* cubic actinium manganese technetium oxide Ac2MnTcO6 in Fm-3m: r²SCAN+U average volume per atom 13.4 Å³ per atom
* orthorhombic Rb4CO2(C2O4)2 in Amm2: DFT-HSE06 calculated energy band gap 4.74 eV
* monoclinic MgH2SO4F2 in P2_1/m: HSE06+D3 E_f -1.93 eV/atom
* monoclinic sodium iron oxide Na2FeO3 in C2/c: r²SCAN+U crystal density 3.21 g/cm³
* triclinic LiSbSiO4 in P1: r²SCAN+U average volume per atom 13.3 Å³ per atom
* LiNbN2 in P63/mmc: DFT-r2SCAN E_f -1.07 eV/atom
* triclinic ScGaCl2F4 in P1, treated as non-magnetic: r²SCAN+U bulk modulus 49 GPa
* K3SrTlSn3 in Cc: DFT-HSE06 calculated smallest direct band-gap energy E_g,dir 0.79 eV